We ran r2SCAN+rVV10 with HSE06 band edges on interstitial Cr in ZnTe [F-43m] (in the growth that favours it most, with chemical potentials relative to the elements of 0 eV for Cr) (remark: a lower state may be missing; the defect may not keep this charge in a larger cell; not checked against measurements) and found that its defect formation energy ΔH<sub>D</sub>,q (q = -2, E<sub>F</sub> = E<sub>V</sub>) is 7.27 eV.

When the second intermediate in the aqueous oxidation of the Si-Si bond of Si(OH)3-SiH(SiH3)2 (a cluster model of silicon) by peracetic acid (3 further explicit waters, etchant at 1 mol/L, multistep oxidation; at this point: adduct) is calculated with ωB97M-V/SMD//B3LYP-D4, the Wiberg bond index of the Si–Si bond to the leaving group is 0.83, the IAO partial charge of the central Si is 1.53 e and the IAO charge q(Si) of the leaving atom is -0.09 e.

When the gas-phase reaction Mo(CH<sub>3</sub>O)<sub>2</sub>F<sub>4</sub> + CH<sub>3</sub>OH → Mo(CH<sub>3</sub>O)<sub>3</sub>F<sub>3</sub> + HF is calculated with PW6B95-D3(BJ)//ωB97X-D3(BJ) (ωB97X-V for some structures) (remark: the same calculation in ωB97M-V missed its lab check on transition metals' reaction enthalpies), the H(products) − H(reactants) at 298 K is 1.1 kJ mol⁻¹.

We ran optB88-vdW//rev-vdW-DF2 on H<sub>2</sub>* on O-precovered Rh(211), 7.5 O nm⁻² (1.07 nm² cell) (remark: the same calculation in rev-vdW-DF2 missed its lab check on clean surfaces; it may split as it lands) and found that its change in adsorption energy relative to the clean surface (positive = weaker binding) is 0.29 eV.

When a C atom (bonded to H, 2 C and Ru, and to W of the surface) of intact adsorbed Ru(EtCp)2 on pristine tungsten (110) substrate (coverage 0.88 per nm²) is calculated with PBEsol ΔSCF on r2SCAN+rVV10 geometries (remark: not checked against measurements; partly dissociated, with a bond stretched by over 18%), the carbon 1s core-electron binding energy plus the adsorbate-free surface's work function, relative to C bonded to H, 2 C and Ru in gas-phase bis(ethylcyclopentadienyl)ruthenium(II) (1.43, 1.43 and 2.18 Å from its heavy neighbours) is -0.57 eV.

When GeH4 adsorbed on bare monoclinic HfO2(001) (coverage 0.95 per nm², reacted: split into GeH3 (on O) and H (on Hf), 1 Ge-H bond opened) is calculated with HSE06-D3//r2SCAN+rVV10 (remark: not checked against measurements; the surface is metastable, as it has a lower form; other products may be lower), the adsorption energy of the reacted state relative to the gas-phase molecule (negative if exothermic) is -1.23 eV.

We ran PBE0-D3(BJ)//ωB97X-D3(BJ) on the homogeneous gas-phase protolytic reaction between SiH2I2 and (CH3)2NNH2 producing SiHI2NHN(CH3)2 and H2 (remark: the same calculation in ωB97M-V missed its lab check on activation energies) and found that its H(TS) − H(separated reactants) at 298 K on the singlet (S = 0) surface is 121.2 kJ mol⁻¹.

We ran RPBE//rev-vdW-DF2 on *CH<sub>3</sub>CH<sub>2</sub>OH → *CH<sub>2</sub>CH<sub>2</sub>OH + *H on N(CH<sub>3</sub>)<sub>2</sub>*-precovered Mo(110), 4.5 N(CH<sub>3</sub>)<sub>2</sub>* nm⁻² (1.12 nm² cell) (remark: the layer rearranges into a higher form than its reference, and a lower one may exist; it binds differently on the clean surface) and found that its change in transition-state energy from the clean surface, with both energies relative to the gas is 0.95 eV.

We ran r2SCAN ΔSCF on r2SCAN+rVV10 geometries on an I atom (in GeI2; bonded to Ge; one of 2 alike) of the adsorbed product of the step O-H* + O-GeI3* → (O)2GeI2* + HI (earlier: GeI4 binds at O-H and loses I as HI) on amorphous SiO<sub>2</sub> with a surface OH density of 4.1 nm⁻² (coverage 0.69 per nm²) (remark: not checked against measurements; one small patch, and a learned potential made the glass; the surface is metastable, as it has a lower form; the product may have lower forms) and found that its E<sub>B</sub>(I 3d5/2) − E<sub>B</sub>(I 3d5/2, I bonded to Ge in GeI<sub>4</sub> gas) is 0.10 eV, its I 3d5/2 binding-energy shift excluding final-state relaxation, relative to I bound to Ge in gaseous GeI<sub>4</sub> is 0.38 eV and its core-hole screening part of the I 3d5/2 CLS relative to I bonded to Ge in an isolated GeI<sub>4</sub> molecule is -0.28 eV.

We ran r²SCAN on vacancy-mediated migration of ruthenium in NiSi<sub>2</sub> [Fm-3m] (on Ni's site, paired with a vacancy of Ni) (remark: this method missed its lab check; an upper bound) and found that its E<sub>a</sub> for diffusion at constant c<sub>v</sub> is 4.22 eV.

When atomic Cl adsorbed on Al/Co-terminated CoAl(110) precovered with 14.3 Al per nm² (0.91 nm² cell) is calculated with r2SCAN+rVV10//rev-vdW-DF2 (remark: the same calculation in rev-vdW-DF2 missed its lab check on clean surfaces; the slab's lower magnetic state isn't used), the binding energy to the surface (negative if bound) is -4.30 eV and the change in adsorption energy relative to the clean surface (positive = weaker binding) is -0.31 eV.

We ran DD-r2SCAN on the complex formed by sulfur at a substitutional site and sulfur at a substitutional site in c-Si (in its lowest form at each charge) and found that its relaxation volume ΔV<sub>rel</sub> of the +2 charge state, Fermi energy at the valence band edge is 1.1 Å^3, its relaxation volume at charge +2, Fermi level at the bottom of the conduction band is -4.3 Å^3, its sensitivity of the defect formation energy to biaxial tensile strain in the (001) plane, charge state +2, electron chemical potential at the VBM is -9 meV/%, its lowest slope of formation energy vs. tensile strain among defect orientations, uniaxial stress along [110], charge +2, Fermi level at the valence band maximum is -73 meV/% and its strain coefficient of the formation energy (tension positive) for uniaxial loading along [110] with free lateral relaxation, most positive over orientations, charge +2, Fermi level at E<sub>V</sub> is 65 meV/%.

When gaseous GeMe2Cl2 (name: dichlorodimethylgermane) is calculated with G0W0@ωB97X-D3(BJ)//ωB97X-D3(BJ), the E<sub>B</sub> of occupied level 1 (numbered from the HOMO, degenerate levels grouped) is 11.0 eV, the E<sub>B</sub> of occupied level 2 (numbered from the HOMO, degenerate levels grouped) is 11.4 eV, the E<sub>B</sub> of occupied level 3 (numbered from the HOMO, degenerate levels grouped) is 11.7 eV, the E<sub>B</sub> of occupied level 4 (numbered from the HOMO, degenerate levels grouped) is 12.9 eV, the E<sub>B</sub> of occupied level 5 (numbered from the HOMO, degenerate levels grouped) is 13.1 eV and the E<sub>B</sub> of occupied level 6 (numbered from the HOMO, degenerate levels grouped) is 14.9 eV.

We ran rev-vdW-DF2 on Nb_6 on hydroxylated α-Al<sub>2</sub>O<sub>3</sub>(0001) (15.3 bridging OH nm⁻²) (lowest form found, unreacted with the surface) (remark: the same calculation in r2SCAN+rVV10 missed its lab check; may include a change of the surface itself; rests on an intact structure that is metastable against reacting with the surface; the program warned about an electronic state) and found that its average binding energy per atom of the supported cluster, free-atom reference (positive = bound) is 4.88 eV.

When amorphous Ga<sub>2</sub>O<sub>3</sub> containing an H_i defect (180-atom sample no. 5) is calculated with DD-PBE0 + transition-state theory with r2SCAN prefactors (remark: a learned potential made the glass; the activation energy is too high, to judge by measurements), the log₁₀ D<sub>q</sub> (cm² s⁻¹), q = +1, at 100 °C is -19.1, the log₁₀ D<sub>q</sub> (cm² s⁻¹), q = +1, at 200 °C is -15.4, the log₁₀ D<sub>q</sub> (cm² s⁻¹), q = +1, at 300 °C is -13.0 and the log₁₀ D<sub>q</sub> (cm² s⁻¹), q = +1, at 400 °C is -11.3.

We ran PBE0-D3(BJ)/SMD//B3LYP-D4 on acidic In–N hydrolysis (cluster: InCl<sub>2</sub>(H<sub>2</sub>O)-NHIn(OH)<sub>2</sub>(H<sub>2</sub>O), model for: InN, etchant: aq. H<sub>3</sub>O⁺) (3 further explicit waters, etchant at 1 mol/L, hydrolysis) (remark: this method missed its lab check; the change with temperature is unreliable; the metal has fewer neighbors than in many solids, so may react far more easily than its film; the metal may hold too few waters; ωB97M-V's barriers on metals are below measured ones; forms with a further bridge, which can be much lower, were left out) and found that its log₁₀(k<sub>TST</sub>/s⁻¹) per bond (80 °C, [etchant] = 1 M) is 3.0 and its log₁₀(k<sub>TST</sub>/s⁻¹) per bond (160 °C, [etchant] = 1 M) is 4.7.